According to RPBE on rescaled r2SCAN geometries, a free-standing [0001] NW (diameter 0.98 nm) of Al₃Ir (P6₃/mmc, hexagonal) (periodic Al₂₈Ir₁₀ cell of 38 atoms, current parallel to the wire, at 300 K) (remark: not checked against measurements; partly reconstructed from the ideal cut; run without spin, though it may be magnetic) has a ballistic conductance (Fermi level shifted by -0.2 eV) of 4.51 G₀, a ballistic conductance (Fermi level shifted by -0.1 eV) of 4.51 G₀, a ballistic conductance (Fermi level shifted by +0.1 eV) of 4.35 G₀ and a ballistic conductance (Fermi level shifted by +0.2 eV) of 4.74 G₀. According to PBEsol on rescaled r2SCAN geometries, a free-standing [100] NW (diameter 0.82 nm) of PtAl₂ (Fm3̄m, cubic) (periodic Al₁₂Pt₆ cell of 18 atoms, current parallel to the wire, at 300 K) (remark: not checked against measurements) has a ballistic conductance of 3.96 G₀, a ballistic conductance per cross-sectional area of 0.589 ×10¹⁵ S/m², a ratio to the bulk's ballistic conductance per area of 0.638 and a ratio to the bulk's conductivity (at the same constant relaxation time) of 0.386.